{"formula": "PdCuBiO", "sg": "P4/nmm, no. 129", "xc": "MS-PBEl", "ΔHf [eV per atom]": -0.23}
{"formula": "Fe4CoNiB4", "sg": "C2/m", "xc": "hybrid DFT (HSE06)", "ΔHf [eV per atom]": -0.16}
{"formula": "LaHgHfAs3", "sg": "P21/m", "xc": "DFT (LDA)", "remark": "doubtful: it includes the strain energy of another functional's geometry", "ΔHf [eV per atom]": -0.81}
{"formula": "Sr₂HfZrP₄", "sg": "P2/m, no. 10", "xc": "DFT-PBEsol", "ΔHf [eV per atom]": -1.25}
{"formula": "Na2LaInTe4", "sg": "P2/m", "xc": "MACE-MPA-0 (machine-learned potential)", "ΔHf [eV per atom]": -0.96}
{"formula": "MgZnCd₂S₃Se", "sg": "Cm, no. 8", "xc": "PET-OMAD-S (machine-learned potential)", "ΔHf [eV per atom]": -0.84}
{"formula": "Mg₃Au₃Ge", "sg": "R3̄m, no. 166", "xc": "LAK", "ΔHf [eV per atom]": -0.24}
{"formula": "MoP2", "sg": "C2/m", "xc": "PET-OMAD-S (machine-learned potential)", "ΔHf [eV per atom]": -0.64}